First-principles data

According to binary-encounter-Bethe (BEB) theory on Hartree-Fock orbitals with an ωB97M-V threshold, gaseous AlMe3(NH3) (name: amminetrimethylaluminium) (remark: not checked against measurements) has a total electron-impact ionization cross section at 10 eV of 0.386 Å², a total electron-impact ionization cross section at 12 eV of 1.15 Å², a total electron-impact ionization cross section at 15 eV of 2.92 Å², a total electron-impact ionization cross section at 20 eV of 6.60 Å², a total electron-impact ionization cross section at 30 eV of 11.6 Å² and a total electron-impact ionization cross section at 50 eV of 15.4 Å².
At the binary-encounter-Bethe (BEB) theory on Hartree-Fock orbitals with an ωB97M-V threshold level, gaseous HfH(iPr)3 (name: hydridotriisopropylhafnium) (remark: not checked against measurements; Hartree-Fock's electronic state may differ from DFT's) shows a total electron-impact ionization cross section at 10 eV of 0.712 Å², a total electron-impact ionization cross section at 12 eV of 1.94 Å², a total electron-impact ionization cross section at 15 eV of 4.65 Å², a total electron-impact ionization cross section at 20 eV of 11.3 Å², a total electron-impact ionization cross section at 30 eV of 20.9 Å² and a total electron-impact ionization cross section at 50 eV of 28.5 Å².
At the binary-encounter-Bethe (BEB) theory on Hartree-Fock orbitals with an ωB97M-V threshold level, gaseous Sn(OtBu)2 (name: bis(tert-butoxo)tin) (remark: not checked against measurements) shows a total electron-impact ionization cross section at 10 eV of 0.219 Å², a total electron-impact ionization cross section at 12 eV of 0.773 Å², a total electron-impact ionization cross section at 15 eV of 2.86 Å², a total electron-impact ionization cross section at 20 eV of 8.79 Å², a total electron-impact ionization cross section at 30 eV of 17.8 Å² and a total electron-impact ionization cross section at 50 eV of 25.6 Å².
At the binary-encounter-Bethe (BEB) theory on Hartree-Fock orbitals with an ωB97M-V threshold level, gaseous TeH (name: tellurium monohydride) (remark: not checked against measurements) shows a total electron-impact ionization cross section at 10 eV of 0.265 Å², a total electron-impact ionization cross section at 12 eV of 0.974 Å², a total electron-impact ionization cross section at 15 eV of 2.16 Å², a total electron-impact ionization cross section at 20 eV of 3.65 Å², a total electron-impact ionization cross section at 30 eV of 5.22 Å² and a total electron-impact ionization cross section at 50 eV of 5.90 Å².
At the binary-encounter-Bethe (BEB) theory on Hartree-Fock orbitals with an ωB97M-V threshold level, gaseous PH2(OH) (name: hydroxyphosphine) (remark: not checked against measurements) shows a total electron-impact ionization cross section at 10 eV of 0.00215 Å², a total electron-impact ionization cross section at 12 eV of 0.336 Å², a total electron-impact ionization cross section at 15 eV of 0.939 Å², a total electron-impact ionization cross section at 20 eV of 2.13 Å², a total electron-impact ionization cross section at 30 eV of 3.97 Å² and a total electron-impact ionization cross section at 50 eV of 5.47 Å².
At the binary-encounter-Bethe (BEB) theory on Hartree-Fock orbitals with an ωB97M-V threshold level, gaseous LaH2(NH2) (name: amidodihydridolanthanum) (remark: not checked against measurements; Hartree-Fock's electronic state may differ from DFT's) shows a total electron-impact ionization cross section at 10 eV of 0.491 Å², a total electron-impact ionization cross section at 12 eV of 1.72 Å², a total electron-impact ionization cross section at 15 eV of 3.44 Å², a total electron-impact ionization cross section at 20 eV of 5.62 Å², a total electron-impact ionization cross section at 30 eV of 7.95 Å² and a total electron-impact ionization cross section at 50 eV of 9.63 Å².
At the binary-encounter-Bethe (BEB) theory on Hartree-Fock orbitals with an ωB97M-V threshold level, gaseous GaMe2(StBu) (name: (tert-butanethiolato)dimethylgallium) (remark: not checked against measurements) shows a total electron-impact ionization cross section at 10 eV of 0.330 Å², a total electron-impact ionization cross section at 12 eV of 1.26 Å², a total electron-impact ionization cross section at 15 eV of 3.29 Å², a total electron-impact ionization cross section at 20 eV of 8.57 Å², a total electron-impact ionization cross section at 30 eV of 16.0 Å² and a total electron-impact ionization cross section at 50 eV of 22.0 Å².
According to binary-encounter-Bethe (BEB) theory on Hartree-Fock orbitals with an ωB97M-V threshold, gaseous Hf(SiH3)4 (name: tetrakis(silyl)hafnium) (remark: not checked against measurements; Hartree-Fock's electronic state may differ from DFT's) has a total electron-impact ionization cross section at 10 eV of 0.671 Å², a total electron-impact ionization cross section at 12 eV of 2.10 Å², a total electron-impact ionization cross section at 15 eV of 5.68 Å², a total electron-impact ionization cross section at 20 eV of 11.7 Å², a total electron-impact ionization cross section at 30 eV of 19.2 Å² and a total electron-impact ionization cross section at 50 eV of 23.2 Å².